With transition-state theory on r2SCAN+rVV10, we obtain for the reaction Si-O + H2 → Si-H + H-O of one molecule with one Si-O bond in methylated silica glass (SiCOH) with three Si atoms per methyl group (simulation cell Si30C10O55H30) (scissile bond 1.63 Å, one site picked for low product energy, Si reaction center bound to 3 O and 1 C, departing O bound to 2 Si at 145° from the scissile bond) (remark: not checked against measurements; the glass is a bond-switching model; may be several orders of magnitude too high; no tunnelling or back reaction) a log10 of the first-order rate constant in s⁻¹ at 25 °C for a molecule adjacent to the bond of -34.6 and a log10 of the reaction rate per bond in s⁻¹ at 25 °C, in equilibrium with the gas at 1 bar of -38.0.
Calculations on the isolated neutral C–W diatomic system (lowest state found, referenced to the free atoms) with scalar-relativistic r2SCAN (remark: not checked against measurements; lacks spin-orbit coupling, which matters here) yield a pair interaction energy at an interatomic distance of 0.8 Å of 122.9 eV, a pair interaction energy at an interatomic distance of 0.9 Å of 69.87 eV, a pair interaction energy at an interatomic distance of 1 Å of 39.12 eV, a pair interaction energy at an interatomic distance of 1.1 Å of 20.71 eV, a pair interaction energy at an interatomic distance of 1.2 Å of 9.462 eV and a pair interaction energy at an interatomic distance of 1.3 Å of 2.560 eV.
Calculations on a Zn atom (bonded to 4 O; 3.38 Å from the defect) at interstitial H (charge -1; as a hydroxyl; nearest metals Ga at 2.4 Å, In at 2.7 Å, In at 2.8 Å, Ga at 3.1 Å and Zn at 3.4 Å) in a-In–Ga–Zn–O with cation ratio In:Ga:Zn = 1:3:2 with LAK on r2SCAN geometries (remark: such values missed their lab check; a learned potential made the glass; metals trap two of the electrons, and in HSE06 such forms are almost never as stable as charge +1) yield a C_Q(⁶⁷Zn) of 41.4 MHz.
With rev-vdW-DF2//r2SCAN+rVV10, we obtain for the reaction PH3(g) → PH2* + H* (dissociative adsorption; PH2 goes to the Si atom and H to the P atom) at the two atoms of one dimer (bare Si and bare P) on clean (001) surface of silicon with 2×1 periodicity (A = 2.36 nm² per surface cell) (remark: not checked against measurements; the adsorbed state is at another site) a pre-reaction adsorption energy, negative when bound of -1.06 eV.
With r2SCAN on r2SCAN+rVV10 geometries, we obtain for one CH4 molecule in Si28B24N54C8H10 model of amorphous SiBCN with 8 at.% hydrogen (lowest-energy interstitial site of one cell, centre 3.06 Å from the nearest pristine host atom, shortest contact with the host H···B 2.61 Å) (remark: not checked against measurements; the glass is a bond-switching model; bonds of the glass change; for the intact gas, which may also react with the glass; counted from a lower form of the glass) a solution energy E_sol (gas-phase reference, negative = bound) of 0.00 eV.
Calculations on the gas-phase reaction H2O + SiF(OSiH3)3 → HF + Si(OH)(OSiH3)3 (second reactant: a molecular model of a fluoride; surface modeled: silica) with ωB97X-D3(BJ) yield a r_H–F (new bond in product 1) of 0.93 angstrom, a first-product Mayer bond order for the newly created H–F bond of 0.97, a length of the newly formed Si–O bond in the second product of 1.63 angstrom, a MBO of the newly formed Si–O bond in product 2 of 1.34 and a Si Hirshfeld charge (reaction site, product 2) of 0.61 e.
Calculations on the gas-phase reaction Ni(EtCp)2 → Ni(EtCp) + EtCp with a collision-limit estimate on PBE0-D3(BJ) (remark: not checked against measurements) yield an upper bound on log10(k∞/s⁻¹) at 200 °C of -17.2, an upper bound on log10(k∞/s⁻¹) at 300 °C of -10.6 and an upper bound on log10(k∞/s⁻¹) at 400 °C of -6.0.
Calculations on the gas-phase reaction BCl2Br → BClBr + Cl with PBE0-D3(BJ) (remark: not checked against measurements) yield a bond-breaking enthalpy at 298 K of 486.0 kJ/mol and a reaction entropy at 298 K and 1 bar of 142 J/(mol K).
Calculations on heavily doped SiGe (F-43m) with 0.926% substitution of Ge by Bi ([Bi] = 2.2×10²⁰ cm⁻³) (ordered alloy, periodically repeated neutral dopants, lattice constants fixed at the undoped r2SCAN values, no SOC) with r²SCAN (remark: the same calculation in HSE06 missed its lab check) yield a calculated shift in band-gap energy when the undoped host is given as many electrons, balanced by a uniform positive background charge of -0.002 eV, an electron optical effective mass (undoped host, same electron concentration, jellium background) of 0.315 m0 and a Drude plasma frequency of the pristine host with the same electron concentration and a uniform compensating background of 0.974 eV.
With one-shot HSE06 on r2SCAN+rVV10 orbitals and geometries, we obtain for an unsupported 2-cation-layer (111) slab cleaved from ferroelectric o-HfO2 (Pca21) (polar c axis, F⁻ adsorption on the positive face and F-for-O substitution on the negative face, 1 of each per 45 Å² surface cell) (remark: this method missed its lab check; the k-mesh can miss a band edge) an IP (bulk VBM, P⁺ surface) of 8.70 eV and a depth of the bulk valence band maximum below the vacuum level of the negative polar face of 8.07 eV.
With r2SCAN+rVV10, we obtain for the ruthenium (0001) surface an εd (surface-layer Ru, EF = 0) of -1.57 eV.
With transition-state theory on r2SCAN-D4//PBE0-D3(BJ), we obtain for the gas-phase reaction BH2(NEtMe) → BH3 + MeN=CHMe (remark: not checked against measurements; the saddle lies below the separated products) a log10 k_uni (s⁻¹) in the high-pressure limit at 200 °C of -8.6, a log10 k_uni (s⁻¹) in the high-pressure limit at 300 °C of -4.8 and a log10 k_uni (s⁻¹) in the high-pressure limit at 400 °C of -2.0.
With PBEsol ΔSCF on r2SCAN+rVV10 geometries, we obtain for a C atom (in a molecule with no bond to the surface; bonded to 2 H and 2 C) of intact adsorbed (3-aminopropyl)triethoxysilane on amorphous SiO2 with 4.1 OH per nm² (coverage 0.69 per nm²) (remark: not checked against measurements; one small patch, and a learned potential made the glass; the surface is metastable, as it has a lower form) a core-level C 1s binding-energy shift (relative to C bonded to 2 H and 2 C in gaseous APTES) of 0.40 eV.
With transition-state theory on r2SCAN+rVV10, we obtain for MoO2Cl2 adsorbed on a full inhibitor layer of pivalic acid (bound by tBuCOOH → C5H9O2* + ½ H2; 3.9 per nm²), less one molecule per cell, on clean (100)-oriented TiN surface (in-plane cell area 1.78 nm², pressure of the gas 10 Pa) (remark: not checked against measurements; it binds more strongly between the inhibitors; the adsorbed precursor is ionized, so this holds only at about one per cell; with estimated vibrations) a log10(equilibrium coverage) of the molecularly adsorbed species at 400 °C, as a fraction of sites and with reactions neglected of -7.3.
Calculations on rhombohedral ScIr3Si7 (R-3c) (relaxed using the r2SCAN functional) with r2SCAN with spin–orbit coupling + Boltzmann transport with a constant mean free path (remark: not checked against measurements; its Fermi surface is small, so slight doping could change this greatly) yield a relative resistivity change in a transverse magnetic field (orbital effect, averaged over three axes, B times mean free path of 100 T nm) of 2.2 %, a relative resistivity change in a transverse magnetic field (orbital effect, averaged over three axes, B times mean free path of 1000 T nm) of 160 %, a three-axis-averaged longitudinal orbital magnetoresistance at Bλ = 100 T·nm of 0.40 % and a three-axis-averaged longitudinal orbital magnetoresistance at Bλ = 1000 T·nm of 9.9 %.
With HSE06, we obtain for O interstitial defect in a low-density amorphous InGaZnO4 network (5.24 g cm⁻³) (at a site where it rests at charge 0 as a peroxide ion, with O bonded to Ga at 1.99 Å, In at 2.21 Å, and O bonded to Zn at 2.07 Å, In at 2.25 Å, Zn at 2.29 Å) (remark: a learned potential made the glass; not checked against measurements, and a related check on crystals missed; one site in one model; includes a lasting rearrangement of the glass) a trap level Et − Ev (0/-2) of 1.36 eV.
Calculations on a C atom (bonded to N and 2 C; one of 2 alike) of intact adsorbed benzotriazole on p(2×2) asymmetric-dimer reconstruction of clean Si(100) (adsorbed at an areal density of 0.85/nm²) with r2SCAN on r2SCAN+rVV10 geometries yield a ground-state QTAIM charge of C of 0.46 e and a spread of the C 1s initial-state shifts across like atoms (highest minus lowest) of 0.28 eV.
With one-shot HSE06 on r2SCAN+rVV10 orbitals and geometries, we obtain for a free-standing ZrO2 slab (parent phase: monoclinic P21/c, orientation: (010), cation layers: 12) (pristine surface) (remark: this method missed its lab check; the k-mesh can miss a band edge) an ionisation potential from the bulk valence band maximum averaged over the two faces of 8.79 eV.
With HSE06, we obtain for a H–H defect pair (H_{i}–H_{i}) in hafnon (hafnium silicate) (charge-state-specific ground-state geometry) (remark: not checked against measurements) a ΔEf (q = 0) at a hydrostatic volume change ΔV/V0 = -1.5% of 74 meV, a ΔEf (q = 0) at a hydrostatic volume change ΔV/V0 = +1.5% of -77 meV, a change in defect formation energy at -2% biaxial strain in the (001) plane for charge state 0 of 211 meV, a change in defect formation energy at +2% biaxial strain in the (001) plane for charge state 0 of -229 meV, a change in defect formation energy at -1% strain under uniaxial stress along [100] for charge state 0, most favorable orientation of 49 meV and a change in defect formation energy at +1% strain under uniaxial stress along [100] for charge state 0, most favorable orientation of -56 meV.
With r2SCAN+rVV10, we obtain for wurtzite AlN with Lu on 33.3% of the cation sites ((0001) film at -2% biaxial strain, one quasi-random Al32Lu16N48 cell) (remark: not checked against measurements) a piezoelectrically stiffened longitudinal sound velocity along the c axis of 6.85 km/s.
With rev-vdW-DF2//r2SCAN+rVV10, we obtain for the reaction HfCp2Cl2 → C10H9Cl2Hf* + H* (by C-H scission; HfCp2Cl2 = dichlorobis(cyclopentadienyl)hafnium) at a full inhibitor layer of acetic acid (bound by AcOH → C2H3O2* + ½ H2; 7.4 per nm²), less one molecule per cell, on bare (110) face of tungsten (A = 1.48 nm² per cell) (remark: not checked against measurements; from a constrained structure, not a true saddle) an ETS − E(separated reactants) of 4.17 eV and an increase in TS energy caused by the inhibitor, relative to the uninhibited surface, each at its best site of 6.05 eV.
Calculations on SeOF2⁺ formation from gas-phase SeOF3 (e⁻ + SeOF3 → SeOF2⁺ + F + 2e⁻) with PBE0-D3(BJ)//ωB97X-D3(BJ) (remark: not checked against measurements) yield a thermodynamic threshold energy at 0 K of 12.68 eV.
Calculations on the reaction Ru(EtCp)(NC4H4) → C11H12NRu* + H* (by C-H scission; Ru(EtCp)(NC4H4) = (ethylcyclopentadienyl)(pyrrolyl)ruthenium) on Cu2O(100) with 5.6 bridging OH/nm² (model of native copper oxide) (in-plane cell area 1.43 nm², pressure of the gas 10 Pa) with transition-state theory on rev-vdW-DF2//r2SCAN+rVV10 (remark: this method missed its lab check on sticking probabilities; a by-product's leaving isn't counted; the product can fall back, so it assumes a further step that takes 1 s; with estimated vibrations) yield a log10 of the net turnover frequency in s⁻¹ at 150 °C, neglecting competing reactions of -10.7, a log10 of the net turnover frequency in s⁻¹ at 250 °C, neglecting competing reactions of -11.4, a log10 of the net turnover frequency in s⁻¹ at 350 °C, neglecting competing reactions of -11.9 and a log10 of the net turnover frequency in s⁻¹ at 450 °C, neglecting competing reactions of -12.3.
With HSE06, we obtain for O vacancy in amorphous In–Ga–Zn–O with a cation ratio In:Ga:Zn of 2:1:2 (EF at CBM, ½O2 as reference state, 161-atom structure no. 5) (remark: a learned potential made the glass; not checked against measurements) a formation energy of the energetically most favourable site, charge 0 of 2.37 eV.